First-principles data

Compound, Space group, Case, Theory, Result, measured
monoclinic ZnIr₂Sc₂, C2/c, 193Ir Mössbauer spectrum, r2SCAN, δ(Ir) relative to metallic Ir 1.81 mm/s, -
monoclinic MnTl₄I₇, P2₁/m, -, r2SCAN+U+rVV10, μ_0M 0.12 T; spin polarization of the density of states at the Fermi level 3 %, -
Y12Si5S28, P1, -, r2SCAN, ΔE_hull 14 meV per atom; cohesive energy E_c 5.30 eV per atom; mass per unit volume 3.67 g/cc, "Y6Si2.5S14 (alloy, hexagonal, P63): density = 3.749 g/cm³ (173 K, X-ray density)"
Ga2BiSb, I-42d, -, r2SCAN+rVV10, ⟨V_Bader⟩(Ga) 21.9 Å3; ⟨V_Bader⟩(Bi) 38.9 Å3; ⟨V_Bader⟩(Sb) 37.0 Å3, -
orthorhombic Al₃Ag₂NiZr₂Hf, Amm2, -, r2SCAN, unscreened free-carrier plasma energy ħω_p 2.24 eV; minimum Drude plasma frequency over polarization directions 1.55 eV; first (lowest) plasmon energy 14.96 eV; solar absorptance α_s (opaque) 43 %; VLT (10 nm film) 24 %; width of the energy range where the principal components of Re ε differ in sign 0.00 eV, -
tetragonal InTiHf₂B, P4/mmm, -, r2SCAN, ε_1 at 633 nm 16; Im(ε) at 633 nm 17, -
tetragonal Sn₃MgBa, I-4m2, -, r2SCAN, absorptive part of the interband relative permittivity at 0.5 eV 8.6; absorptive part of the interband relative permittivity at 0.75 eV 33; absorptive part of the interband relative permittivity at 1 eV 37; absorptive part of the interband relative permittivity at 1.25 eV 34; absorptive part of the interband relative permittivity at 1.5 eV 29; absorptive part of the interband relative permittivity at 2 eV 27, -
tetragonal Sn₃Rh₄Sr₂Ge, P-4m2, -, r2SCAN, Rh 4d electron count per atom (filled states) 8.6; occupied Rh 4d band center relative to the Fermi level -2.42 eV; Sn 5s electron count per atom (filled states) 1.4; occupied Sn 5s band center relative to the Fermi level -7.86 eV; Sn 5p electron count per atom (filled states) 2.8; occupied Sn 5p band center relative to the Fermi level -3.06 eV, -
Bi2AsS, R-3m, -, r2SCAN+rVV10, color coordinate L* 91; CIELAB a* -1; color parameter b* -1; C* 2, -
tetragonal Co₂BaSi₂, I4/mmm, -, r2SCAN, nearest-neighbour bond length d(Co–Si) 2.23 Å; nearest-neighbour bond length d(Ba–Si) 3.40 Å, -
hexagonal Bi₃Nd₅, P6₃/mcm, -, r2SCAN+rVV10, nearest-neighbour bond length d(Nd–Bi) 3.20 Å; nearest-neighbour spacing d(Nd–Nd) 3.27 Å, -
tetragonal RhNiCo₂, I-4m2, -, r2SCAN, color coordinate L* 85; CIELAB a* 0.00; color parameter b* -1; C* 1, -